Calculated properties

We ran r²SCAN+rVV10 on a Si atom (in Cl2Si; bonded to 2 Cl, and to 2 O of the surface) of the adsorbed product of the step O-H* + O-SiCl3* → (O)2SiCl2* + HCl (earlier: SiCl4 binds at O-H and loses Cl as HCl) on α-cristobalite SiO2(101) with 4.9 single silanols per nm² (coverage 0.61 per nm²) (remark: the product may have lower forms) and found that its bond length d(Si-Cl) is 2.04 Å, its shortest adsorbate–surface Si–O distance is 1.61 Å, its distance from Si to the farthest surface O atom bonded to it is 1.62 Å and its height h above the top non-H atom of the adsorbate-free slab is 0.6 Å.